Calculated properties

Compound, Space group, System, Method, Remark, Result
Sr₂CoMnO₅, P4/mmm, [001] axis strained uniaxially by +2.4%, DFT-PBE, -, a-axis lattice constant 5.455 angstrom; c 3.873 angstrom; crystal density 5.318 g/cm³; mean nearest-neighbor separation 2.078 angstrom; minimum first-shell distance around O 1.875 angstrom; d_max from O to its first coordination shell 1.982 angstrom
PbCr₂SiO₆, P4mm, -, rev-vdW-DF2, -, crystal density 5.835 g/cm³; mean nearest-neighbor separation 1.899 angstrom; a-axis lattice constant 3.676 angstrom; c 9.166 angstrom; average of the 4 shortest interatomic distances from the Si site 2.103 angstrom
SrCaZr₂O₆, Pmm2, -, DFT-PBEsol, -, calculated smallest valence-to-conduction band gap at the same k-point 3.561 eV
Sn2S3Se, -, sheet, DFT-HSE06, doubtful, ionization energy 6.78 eV